[MACE-MPA-0+D3(BJ) (machine-learned potential)] C2H6Cl5TaTe (space group Cmc21), +1.8% shear strain between [010] and [001]: energy relative to the unstrained cell = 0.096 meV/atom, shear stress = 0.098 GPa
[SevenNet-l3i5 (machine-learned potential)] Pd7Al3 (space group C2/m), -1.6% biaxial strain in the (010) plane: energy relative to the unstrained cell = 3.912 meV/atom, mean in-plane stress, positive in tension = -2.756 GPa
[PET-MAD-S 1.6 (machine-learned potential)] WC-type zirconium monotelluride, +3% strain applied along the [1-100] axis: energy relative to the unstrained cell = 6.814 meV/atom, uniaxial stress, positive in tension = 2.892 GPa
[PET-OMat-S (machine-learned potential)] Al6CuNi2Pt3 (space group Cmmm), under biaxial strain of -0.75% in the (001) plane: energy relative to the unstrained cell = 0.282 meV/atom, mean in-plane stress, positive in tension = -0.438 GPa
[hybrid DFT (HSE06)] CuPt4Ni3 (space group P4/mmm), +1% strain applied along the [001] axis (remark: doubtful): energy relative to the unstrained cell = 0.707 meV/atom, uniaxial stress, positive in tension = 1.460 GPa
[DFT (LDA)] PtCo4Nb (space group F-43m), under biaxial strain of +1.5% in the (001) plane: energy relative to the unstrained cell = 7.325 meV/atom, mean in-plane stress, positive in tension = 6.273 GPa
[PET-MAD-S 1.6 (machine-learned potential)] CdSiN2 (space group I-42d), under biaxial strain of +1.2% in the (001) plane: energy relative to the unstrained cell = 2.406 meV/atom, mean in-plane stress, positive in tension = 2.679 GPa
[DFT-PBEsol] AlIn2GaP3Sb (space group Pm), +1.6% biaxial strain in the (001) plane, other dimensions held: energy relative to the unstrained cell = 6.071 meV/atom, mean in-plane stress, positive in tension = 2.421 GPa
[PET-OMat-S (machine-learned potential)] Cr3Ge (space group Fm-3m), under biaxial strain of -1% in the (111) plane: energy relative to the unstrained cell = 2.106 meV/atom, mean in-plane stress, positive in tension = -2.635 GPa
[PET-OMat-S (machine-learned potential)] Ni4PdTi (space group F-43m), +2.4% strain along the [001] axis, no transverse cell relaxation: energy relative to the unstrained cell = 6.217 meV/atom, uniaxial stress, positive in tension = 6.561 GPa
[PET-OMat-S (machine-learned potential)] paramontroseite VO2 (space group Pnma), -2% uniaxial strain along [001] (remark: doubtful: it relaxed to a cell whose proportions differ from the given one's by over 8%): energy relative to the unstrained cell = 1.164 meV/atom, uniaxial stress, positive in tension = -1.640 GPa
[PET-OMAD-S (machine-learned potential)] NbY3O7 (space group Cmcm), under biaxial strain of +0.8% in the (001) plane: energy relative to the unstrained cell = 1.419 meV/atom, mean in-plane stress, positive in tension = 2.176 GPa